First-principles data

With ωB97X-D3(BJ), we obtain for the reactant complex for oxidative addition of HBr to Rh(acac)(CO) in the gas phase, giving RhH(acac)Br(CO) (singlet; acac: acetylacetonate) a length of the Br–H bond that is cleaved in the reaction of 1.43 Å, a Mayer bond index of the Br-H bond that the reaction cleaves of 0.93, a Rh–Br distance (bond formed in the reaction) of 2.48 Å, a Mayer bond order for the rhodium–bromine bond established in the course of the reaction of 0.50, a Rh–H distance (bond formed in the reaction) of 2.86 Å and a Mayer bond order for the rhodium–hydrogen bond established in the course of the reaction of 0.00.